DFT results

With DFT (r2SCAN), we obtain for Sn2PbCdTe4 (space group Cmmm, orthorhombic) a mixing energy relative to Pb3CdTe4 and Sn3CdTe4 in the Cmmm structure of -4.506 meV/atom.
Calculations on BaIr8P4 (space group I4/m) with DFT (PBEsol) yield a minimum optical phonon frequency ω_min at the Γ point (imaginary modes negative) of 76.50 cm^-1.
With DFT (PBEsol), we obtain for a (001) surface slab of Sc5Si2Te2 (thickness ≈ 11 Å, indices referred to the ordered cell) a length of lattice vector a of 7.222 Å, a lattice constant b of 14.18 Å, a ⟨d_NN⟩ of 2.699 Å and a thickness between the outermost atoms of 9.317 Å.
With HSEsol, we obtain for Ti4Ni2P3(010) (space group Amm2, orthorhombic) (21.4 Å thin film) (remark: doubtful: the smearing may have much effect on the result) a work function Φ of 3.6 eV.
With DFT (LDA), we obtain for Zn substituting for Pd (12-fold site) in Pd5InGe (space group P4/mmm) (1 in 20) a density of states within about 0.4 eV of the Fermi energy of 0.255 states/eV per atom.
With DFT (PBEsol), we obtain for substitutional Zr on the Sc site (ZrSc) (11-fold site) in Sc6RuP2 (space group P31m, trigonal) (site fraction 1/18) a density of states within about 0.4 eV of the Fermi energy of 0.964 states/eV per atom.
With DFT (r2SCAN), we obtain for the (010) surface of TaRhP (space group Pnma) (7.5 Å film) a ⟨d_NN⟩ of 2.387 Å, a distance between the top and bottom atomic planes of the slab of 5.784 Å and a separation of the closest pair of atoms of 2.286 Å.
With PET-OMat-S (machine-learned potential), we obtain for RuCoNi2 (space group R-3m, rhombohedral) a minimum optical phonon frequency ω_min at the Γ point (imaginary modes negative) of 101.8 cm^-1.
Calculations on Sc4GeSe3 (space group I4/mmm, tetragonal) with N12 yield a density of states within about 0.4 eV of the Fermi energy of 0.441 states/eV per atom.
With MACE-MPA-0 (machine-learned potential), we obtain for Co8Ga7Ni (space group Fd-3m, cubic) (far configuration) a pair interaction energy (negative = attractive) of -0.025 eV.
With vdW-DF2, we obtain for Si5Ge2Sn3 (space group Imm2) a calculated ε(lowest unoccupied) − ε(highest occupied) of 0.130 eV.
Calculations on Te substituting for In in YInO3 (space group P63cm) (1 in 6) with hybrid DFT (HSE06) (remark: doubtful: it includes the strain energy of another functional's geometry) yield an energy of substitution of 3.9 eV.
Calculations on a neutral missing Mg atom (VMg) (next to 2 Ga and 10 Mg) in Mg14GaSn (space group P-6m2, hexagonal) (32-atom cell, μ_i = μ_i(pure element)) with DFT (r2SCAN) yield an energy of formation of 0.7 eV.
With AK13, we obtain for neutral Mn on the Te site (MnTe) (6-fold site) in BaCaMnTe3 (space group Cmcm, orthorhombic) (calculated in a cell of 36 atoms) (remark: not the ground state) a total spin magnetic moment of the cell of 33.01 Bohr magnetons and a highest spin moment of any atom of 4.437 Bohr magnetons.
Calculations on a neutral native Y interstitial (Y_i) in CaYSc2Se4 (space group P2/m, monoclinic) (calculated in a cell of 32 atoms) with hybrid DFT (HSE06) yield a density of states within about 0.4 eV of the Fermi energy of 0.413 states/eV per atom.
With DFT (LDA), we obtain for Cu4Ga3AlSe8 (space group P1, triclinic) a calculated maximum gap around the Fermi energy of 0.261 eV and a calculated ε(lowest unoccupied) − ε(highest occupied) of 0.261 eV.
With DFT (r2SCAN), we obtain for Cd2Sn2P3Sb (space group C2, monoclinic) a calculated maximum gap around the Fermi energy of 0.424 eV and a calculated ε(lowest unoccupied) − ε(highest occupied) of 0.424 eV.
Calculations on LaLu2NbO7 (space group Cmcm, orthorhombic) with DFT (r2SCAN) (remark: doubtful: the cell isn't fully relaxed) yield a volume of 13 Å3/atom.
With DFT (PBEsol), we obtain for a neutral Sb-on-In antisite (next to 3 P and 1 Sb) in In5AlP4Sb2 (space group Pmm2) (24-atom cell) (remark: doubtful) a total spin magnetic moment of the cell of 0.211 Bohr magnetons and a highest spin moment of any atom of 0.036 Bohr magnetons.
With r²SCAN+D3(BJ), we obtain for substitutional Ti on the Hf site (TiHf) in HfMoGa6 (space group P4/mmm, tetragonal) (site fraction 1/4) an energy of substitution of 0.0 eV.
With DFT (r2SCAN), we obtain for Sc3RuAg2 (space group P4/mmm) a length of lattice vector a of 3.277 Å and a c of 10.42 Å.
With DFT (r2SCAN), we obtain for substitutional N on the P site (NP) (site 3 of 5) in In6Al2P5As3 (space group P1, triclinic) (site fraction 1/10) an energy of substitution of 1.3 eV.
With DFT (PBEsol), we obtain for neutral Cu at an interstitial site (Cu_i) in RaB2PbO6 (space group R-3, rhombohedral) (30-atom cell, μ_i = μ_i(pure element)) an energy of formation of 1.5 eV.
With hybrid DFT (HSE06), we obtain for the (010) surface of K2HgCl4 (space group C2/m) (6.2 Å film) a calculated E_g (direct) of 3.445 eV.
Calculations on TiRh2Al3(110) (space group P4/mmm, tetragonal) (8.3 Å thin film) with DFT (LDA) (remark: doubtful: it includes the strain energy of another functional's geometry) yield a surface formation energy of 2.1 J m-2.
With DFT (r2SCAN), we obtain for substitutional Si on the Sb site (SiSb) in La3Sb (space group Pm-3m, cubic) (site fraction 1/8) a density of states within about 0.4 eV of the Fermi energy of 1.123 states/eV per atom.
Calculations on a neutral native K interstitial (K_i) in K8Na3Tl13 (space group R-3m, rhombohedral) (24-atom cell, μ_i = μ_i(pure element)) with MS0 (remark: doubtful: it includes the strain energy of another functional's geometry) yield an energy of formation of 1.0 eV.
Calculations on Mo substituting for Ta in Ta6GaSb (space group Pm-3) (1 in 24) with BEEF-vdW (remark: doubtful: it includes the strain energy of another functional's geometry) yield an energy of substitution of -0.2 eV.
Calculations on neutral In on the Al site (InAl) in Ti2Pd2Au2InAl (space group P-4m2, tetragonal) (calculated in a cell of 32 atoms) with hybrid DFT (HSE06) yield a density of states within about 0.4 eV of the Fermi energy of 0.424 states/eV per atom.
Calculations on Sr6NiPt (space group P312, trigonal) with vdW-DF3-opt1 (remark: doubtful: the average over energy may be far from the value at the Fermi level itself, and can even change the other way) yield a density of states within about 0.4 eV of the Fermi energy of 0.631 states/eV per atom.
Calculations on AsSCl (space group P3m1, trigonal) with PBEsol+D3 yield an elastic constant C33 of 43.52 GPa, an elastic constant C44 of 17.51 GPa and a ν_VRH of 0.258.
With hybrid DFT (HSE06), we obtain for RuCoNi(100) (space group I4mm, tetragonal) (10.2 Å thin film) a work function Φ of 4.2 eV.